Computed values

PBEsol on HSE06 geometries gives a vacant Al site in theta-Al2O3 in C2/m (charge -1, spin 1, on the Al site with 4 O at a mean 1.77 Å, about C2h symmetry, nucleus: Al with 4 O at 1.75 to 1.80 Å, 4.33 Å from the atom with the most spin, mean of 4 alike) (remark: the isotropic part lacks core polarization) an isotropic hyperfine parameter a for ²⁷Al of 0.29 MHz and an axial part b of the aluminum-27 hyperfine interaction (A∥ = A_iso + 2b) of 0.15 MHz.
HSE06 gives a native Al interstitial in wurtzite AlN (charge 0, spin 1/2, about Cs symmetry, nucleus: Al with 3 N at 1.89 to 1.94 Å and 1 Al at 2.30 Å, with the most spin) (remark: the isotropic part lacks core polarization) an isotropic hyperfine parameter a for ²⁷Al of 155 MHz and an axial part b of the aluminum-27 hyperfine interaction (A∥ = A_iso + 2b) of 14.7 MHz.